Calculated properties

IrW/a-ZrO2; r²SCAN (remark: a learned potential made the glass); work function of the metal surface exposed by separating the interface: 4.526 eV; unrelaxed work of separation: 3.080 J m⁻²
Sc3Nb/a-ZrO2; r²SCAN (remark: a learned potential made the glass); work function of the metal surface exposed by separating the interface: 3.153 eV; unrelaxed work of separation: 4.316 J m⁻²
crystalline Zr3WC4/a-Al2O3, with 7 interfacial O atoms per nm²; r²SCAN (remark: a learned potential made the glass); work function of the metal surface exposed by separating the interface: 4.703 eV
largely disordered PbW/a-Al2O3; r²SCAN (remark: a learned potential made the glass); work function of the metal surface exposed by separating the interface: 3.964 eV; unrelaxed work of separation: 0.650 J m⁻²